Computed values

Formula; System; Functional; Remark; Reaction enthalpy at 298 K [eV]
reaction Ni(CH2CHCH2)2(g) + 3 [Al(CH3)2Cl]2(g) + 5/2 H2(g) → NiAl(s) + 2 Al(CH2CHCH2)(CH3)2(g) + 3 Al(CH3)Cl2(g) + 5 CH4(g); -; ωB97M-V with measured sublimation enthalpies and rev-vdW-DF2's formation energy of the solid; this method missed its lab check; -1.01
reaction Pt(acac)2(g) + 6/5 (CH3)2NNH2(g) → Pt(s) + 6/5 CH3NCH2(g) + 12/5 C2H2(g) + 6/5 HCN(g) + 4 CO(g) + 29/5 H2(g); acac: acetylacetonate; CCSD(T) with measured sublimation enthalpies; -; 8.84